Formula & Space group & Case & Functional & Remark & Result \\
\hline
FeCo$_{2}$Ni$_{2}$ & R3m & -0.75% biaxial strain in the (0001) plane & PBEsol & - & strain normal to the (0001) plane 0.346 % \\
Cd$_{2}$PbS$_{3}$ & P$\bar{3}$m1 & - & PBEsol & - & volume 21.4 Å³ per atom \\
calcium indium oxide (CaIn$_{2}$O$_{4}$) & I4/mmm & - & r2SCAN+D3(BJ) & doubtful: the cell is unstable against strain in DFT & shear modulus (Hill average) 41.33 GPa; Young's modulus (Hill average) 113.2 GPa; elastic constant C11 258.4 GPa; elastic constant C12 45.26 GPa; elastic constant C13 91.55 GPa; elastic constant C33 358.6 GPa \\
Cu$_{4}$In$_{3}$Sb & Cmmm & - & PBEsol & - & formation energy 0.22 eV per atom \\